Simulation summary

According to BEEF-vdW on rev-vdW-DF2 geometries, an ordered monolayer of the sulfonic acid C8H18O3S (R-SO3H → RSO3* + ½ H2, R = octyl) on bare Al(111) (3.63 molecules per nm², 1 per cell) (remark: not checked against measurements) has a work function of the bare surface of 4.28 eV.
At the BEEF-vdW on rev-vdW-DF2 geometries level, an ordered monolayer of the carboxylic acid C7H6O2 (R-COOH → RCOO* + ½ H2, R = phenyl) on Ir(111) (clean surface) (5.24 × 10¹⁴ molecules/cm², 2 per cell) (remark: not checked against measurements) shows a work function of the bare surface of 5.72 eV.